We ran r2SCAN with HSE06 band edges on Zn vacancy in Zn3O(SO4)2 [P21/m] (site 2e at 0.37 0.25 0.26) (remark: further charges may be stable) and found that its ε(-1/-2) − Ev is 2.34 eV and its Ec − ε(-1/-2) is 3.28 eV. When Al on Si's site next to B on Si's site in α-quartz SiO2 [P3221] is calculated with HSE06, the ε(-1/-2) − Ev is 3.63 eV and the Ec − ε(-1/-2) is 4.15 eV.